| Crystal | Symmetry | Functional | Result |
|---|---|---|---|
| orthorhombic Ag₂Zr(SeO₃)₂F₂ | Cmce, orthorhombic | DFT (r2SCAN) | electrons per atom (filled shells, O 2p) 4.9; band centre from the valence band top (filled shells, O 2p) -3.85 eV; electrons per atom (filled shells, F 2p) 5.6; band centre from the valence band top (filled shells, F 2p) -4.56 eV |
| orthorhombic Er₂ReC₂ | Pnma, orthorhombic | DFT (r2SCAN) | electrons per atom (filled shells, Er 5d) 2.0; electrons per atom (filled shells, Re 5d) 5.6; band centre from the Fermi level (filled shells, Re 5d) -3.30 eV; electrons per atom (filled shells, C 2p) 3.3; band centre from the Fermi level (filled shells, C 2p) -3.48 eV |
| cubic Bi₂Ti₂O₇ | Fd3̄m, cubic | DFT (r2SCAN) | electrons per atom (filled shells, Bi 6s) 1.8; band centre from the valence band top (filled shells, Bi 6s) -7.94 eV; electrons per atom (filled shells, Bi 6p) 1.2; band centre from the valence band top (filled shells, Bi 6p) -3.91 eV; electrons per atom (filled shells, Ti 3d) 1.9; band centre from the valence band top (filled shells, Ti 3d) -3.00 eV |
| tetragonal Ba₂Pd₃Sn₄Bi | P4̄m2, tetragonal | DFT (r2SCAN) | electrons per atom (filled shells, Ba 5p) 6.0; band centre from the Fermi level (filled shells, Ba 5p) -13.75 eV; electrons per atom (filled shells, Pd 4d) 9.4; band centre from the Fermi level (filled shells, Pd 4d) -3.01 eV; electrons per atom (filled shells, Sn 5s) 1.6; band centre from the Fermi level (filled shells, Sn 5s) -7.27 eV |